We ran r2SCAN+U on weberite-type CrMgAg2F7 and found that its computed band gap is 2.37 eV.
We ran r2SCAN on ordered TiIn0.2Ga0.8 (P4/mmm) and found that its computed band gap is 0.00 eV.
We ran HSE06 on Ga2Mo3O12 (Pbcn) and found that its computed band gap is 5.28 eV.
We ran GW (G₀W₀@r2SCAN) on Cd2SiO4 (Fddd) and found that its computed band gap is 3.80 eV.
We ran HSE06 on ZnPtC4N4 (P42/mcm) and found that its computed band gap is 5.52 eV.
We ran HSE06 on ordered Sc3GeTe0.5S1.5 (C2/m) and found that its computed band gap is 0.00 eV.
When the cesium rubidium magnesium fluoride Cs2RbMgF6 (Fm-3m) is calculated with HSE06, the computed band gap is 0.71 eV.
We ran r2SCAN on UIr2 (Fd-3m) and found that its computed band gap is 0.00 eV. In the lab, UIr2 (Fd-3m) shows a band gap of 0 eV (a metal, no gap).
We ran r2SCAN on the zirconium nickel carbide Zr4NiC3 (P63/mmc) and found that its computed band gap is 0.00 eV.
We ran r2SCAN on CeRhTe (F-43m) and found that its computed band gap is 0.35 eV.
When the ytterbium cobalt silicide YbCo2Si2 (I4/mmm) is calculated with HSE06, the computed band gap is 0.00 eV.
When α-Li2Te2O5 is calculated with HSE06, the computed band gap is 4.45 eV.
We ran r2SCAN on the nickel copper silicide Ni4Cu2Si7 (C2/m) and found that its computed band gap is 0.00 eV.
We ran HSE06 on the cobalt iron bromide CoFe2Br8 (C2/m) and found that its computed band gap is 2.82 eV.
When the scandium aluminum vanadium oxide Sc2AlVO6 (R3) is calculated with HSE06, the computed band gap is 3.08 eV.
We ran HSE06 on H2SeBr6 (C2/c) and found that its computed band gap is 3.00 eV.